First-principles data

monolayer of In₂Se₂Te adopting the α-In₂Se₃ structure, layer sequence Te–In–Se–In–Se from top to bottom, polar phase with the 4-coordinated metal on the bottom, coherent switching, fixed cell; r²SCAN (remark: not checked against measurements); switching barrier (from the polar form) 106.38 meV per 5-atom cell; switching barrier (back from the reversed form) 110.52 meV per 5-atom cell